Compound; Symmetry; Method; Volume [Å³/atom]
Ba2NpO6Sc; #225; r²SCAN+U; 15.3
CaGe2LaPd; #12; r²SCAN; 23.0
C12H12O3; #2; r²SCAN+rVV10; 8.7
GaMnMo; #107; r²SCAN; 14.4
AlAu4Ca; #63; r²SCAN; 19.4
La2Pt4InSn3; P-4m2; r²SCAN; 22.7
Ba3GeIn2Si; #44; r²SCAN; 34.4
AlGaZn4; #47; r²SCAN; 15.2